Compound & Symmetry & Theory & KR (300 K, MLIP) [GPa] \\
\hline
Ba4O4Rb & I4/m, #87 & a learned potential, Reuss's bound at 300 K, on a structure that the potential relaxed and DFT didn't & 45.7 \\
AsLa3S2 & I4/mmm, #139 & a learned potential, Reuss's bound at 300 K, on a structure that the potential relaxed and DFT didn't & 82.5 \\